First-principles data

monoclinic TaNb3P2N2 [#6]
functional: GGA-PBEsol
remark: doubtful: the cell and its end members may not have kept one structure
ΔE_mix vs. Pmm2 TaNb3N4 and Pmm2 TaNb3P4: 135 meV/atom